An O atom (bonded to C, and to Al and Ru of the surface) of intact adsorbed HCOOH on bare RuAl(110) (coverage 1.00 per nm²) was studied in r²SCAN+rVV10 (remark: at best metastable, as a reacted form is lower), where its length of the O–C bond equals 1.35 angstrom, its adsorbate–substrate bond distance d(O–Al) equals 1.93 angstrom, its adsorbate–substrate bond distance d(O–Ru) equals 2.23 angstrom and its height along the surface normal, measured from the adsorbate-free slab's topmost heavy atom equals 1.6 angstrom. An O atom (bonded to C; one of 5 alike) of intact adsorbed Mo(CO)6 on adsorbate-free CoSi2(111) cut to expose an intact Si-Co-Si sandwich layer (at a coverage of 0.91/nm²) was studied in r²SCAN+rVV10 (remark: at best metastable, as a reacted form is lower), where its length of the O–C bond equals 1.14 angstrom and its height along the surface normal, measured from the adsorbate-free slab's topmost heavy atom equals 3.3 angstrom. Within r²SCAN+rVV10, an O atom (in C5H2F6O2; bonded to C, and to Si of the surface; accepting an H bond from O) of reacted hexafluoroacetylacetone (enol) (turned into C6H5F6O2 (with CH3 from the slab, on Si)) on (101)-oriented α-cristobalite SiO2 with surface concentrations of 2.4 × 10¹⁴ OSi(CH3)3/cm² and 2.4 × 10¹⁴ OH/cm² (at a coverage of 0.61/nm²) (remark: one of several forms of this termination; other products may be lower) is found to have a length of the O–C bond of 1.43 angstrom, an adsorbate–substrate bond distance d(O–Si) of 1.66 angstrom, a r(H···A) as hydrogen-bond acceptor from O–H of 1.79 angstrom and a height along the surface normal, measured from the adsorbate-free slab's topmost heavy atom of -0.6 angstrom. Be_Si-O_i in 4H-SiC (4H polytype, charge state -2, point group Cs) was studied in HSE06 at r²SCAN's lattice, where its O–C bond length at the defect equals 1.410 angstrom and its Be–O bond length at the defect equals 1.531 angstrom. Within r²SCAN+rVV10, an O atom (bonded to C and Ti; one of 4 alike) of gaseous tetramethoxotitanium (Ti(OMe)4) (isolated molecular species) is found to have a length of the O–C bond of 1.40 angstrom and a length of the O–Ti bond of 1.80 angstrom. Within r²SCAN+rVV10, an O atom (bonded to C and Si; accepting an H bond from O) of intact adsorbed (3-aminopropyl)triethoxysilane on hydroxylated monoclinic HfO2(-111) surface (2.3 terminal OH/nm², 2.3 bridging OH/nm²) (at a coverage of 0.76/nm²) (remark: partly dissociated, with a bond stretched by over 18%; a bond of the surface opens) is found to have a length of the O–C bond of 1.42 angstrom, a length of the O–Si bond of 1.70 angstrom, a r(H···A) as hydrogen-bond acceptor from O–H of 1.87 angstrom and a height along the surface normal, measured from the adsorbate-free slab's topmost heavy atom of 2.1 angstrom. Within r²SCAN+rVV10, an O atom (in C6H15O3Si; bonded to C and Si; accepting an H bond from N; one of 3 alike) of the adsorbed product of the step N-H* + Si(OEt)4 → N-Si(OEt)3* + EtOH on β-Si3N4(0001) with 6.0 NH2 and 6.0 NH per nm² (coverage 0.67 per nm²) (remark: the product may have lower forms) is found to have a length of the O–C bond of 1.43 angstrom, a length of the O–Si bond of 1.64 angstrom, a r(H···A) as hydrogen-bond acceptor from N–H of 2.26 angstrom and a height along the surface normal, measured from the adsorbate-free slab's topmost heavy atom of 2.1 angstrom. Within r²SCAN+rVV10, an O atom (bonded to C, and to Al of the surface) of intact adsorbed acetylacetone (enol) on pristine AlN (10-10) facet (at a coverage of 1.08/nm²) (remark: at best metastable, as a reacted form is lower) is found to have a length of the O–C bond of 1.35 angstrom, an adsorbate–substrate bond distance d(O–Al) of 1.76 angstrom and a height along the surface normal, measured from the adsorbate-free slab's topmost heavy atom of 1.8 angstrom. An O atom (in CH3O; bonded to C, and to 3 Mo of the surface) of reacted MeOH (split into CH3O (on Mo) and H (on Mo)) on clean Mo(110) (at a coverage of 0.89/nm²) was studied in r²SCAN+rVV10 (remark: other products may be lower), where its length of the O–C bond equals 1.44 angstrom, its minimum O–Mo bond distance to the substrate equals 2.11 angstrom, its longest adsorbate–surface O–Mo bond equals 2.21 angstrom and its height along the surface normal, measured from the adsorbate-free slab's topmost heavy atom equals 1.4 angstrom. An O atom (bonded to C, and to Ru of the surface) of intact adsorbed EtCOOH on clean Ru(0001) (at a coverage of 0.99/nm²) was studied in r²SCAN+rVV10, where its length of the O–C bond equals 1.24 angstrom, its adsorbate–substrate bond distance d(O–Ru) equals 2.14 angstrom and its height along the surface normal, measured from the adsorbate-free slab's topmost heavy atom equals 2.1 angstrom. An O atom (in C6H15O3Si; bonded to C and Si; one of 2 alike) of reacted Si(OEt)4 (split into C6H15O3Si (on Ir and O) and C2H5O (on Ir)) on p(2×2)-O/Ir(111) (0.25 ML, fcc hollow) (at a coverage of 0.98/nm²) was studied in r²SCAN+rVV10 (remark: other products may be lower), where its length of the O–C bond equals 1.42 angstrom, its length of the O–Si bond equals 1.63 angstrom and its height along the surface normal, measured from the adsorbate-free slab's topmost heavy atom equals 2.6 angstrom. Within r²SCAN+rVV10, an O atom (bonded to C, and to Si and Ti of the surface) of intact adsorbed HCOOH on clean (001) face of TiSi2 in the C54 structure (at a coverage of 0.64/nm²) (remark: the thin slab distorts; the surface is metastable, as it has a lower form) is found to have a length of the O–C bond of 1.41 angstrom, an adsorbate–substrate bond distance d(O–Si) of 1.84 angstrom, an adsorbate–substrate bond distance d(O–Ti) of 2.29 angstrom and a height along the surface normal, measured from the adsorbate-free slab's topmost heavy atom of 1.5 angstrom. Within r²SCAN+rVV10, an O atom (bonded to C and Hf; accepting an H bond from O; one of 4 alike) of intact adsorbed Hf(OMe)4 on (OH + H)/Si(100)-(2×1) (one pair per dimer, all OH on one side of the row) (at a coverage of 0.85/nm²) is found to have a length of the O–C bond of 1.42 angstrom, a length of the O–Hf bond of 2.00 angstrom, a r(H···A) as hydrogen-bond acceptor from O–H of 1.78 angstrom and a height along the surface normal, measured from the adsorbate-free slab's topmost heavy atom of 1.5 angstrom. An O atom (in C5HF6O2; bonded to C, and to Al of the surface; one of 2 alike) of reacted hexafluoroacetylacetone (enol) (split into C5HF6O2 (on Al) and H (on O)) on bare α-Al2O3(0001) (coverage 0.73 per nm²) was studied in r²SCAN+rVV10 (remark: other products may be lower), where its length of the O–C bond equals 1.27 angstrom, its adsorbate–substrate bond distance d(O–Al) equals 1.84 angstrom and its height along the surface normal, measured from the adsorbate-free slab's topmost heavy atom equals 2.1 angstrom.